La6CuIn3 in Pnnm / r2SCAN / Fermi-level density of states: 0.60 per eV per atom
Ta3GeC in Cmcm, #63 / r2SCAN / Fermi-level density of states: 0.36 per eV per atom
Y5BiTe4 in I4/mmm / r2SCAN+rVV10 / Fermi-level density of states: 0.54 per eV per atom
tungsten nickel boride W2Ni21B6 in Fm-3m, #225 / r2SCAN / Fermi-level density of states: 0.53 per eV per atom